First-principles data

According to LDA, the (100) surface of ZrO2 (space group Pca21) (10.6 Å film) (remark: doubtful) has an ionization energy of 7.73 eV.